First-principles data

titanium iron arsenide (TiFeAs₂) (P-3m1) was studied in r2SCAN, where its incompressibility equals 95 GPa.
Within PBEsol, Ti₂CoPd₅ intermetallic (Cmcm) is found to have an incompressibility of 208 GPa.
Ta2Fe6C (I4/mmm) was studied in r2SCAN, where its incompressibility equals 198 GPa.
Mg₂Cd₅FeSn₄O₁₆ (P2) was studied in r2SCAN+U, where its incompressibility equals 142 GPa.